YNb2Ge2 (space group Fmmm) by DFT-PBEsol (remark: doubtful: it relaxed to a cell whose proportions differ from the given one's by over 8%) => calculated band gap 0.00 eV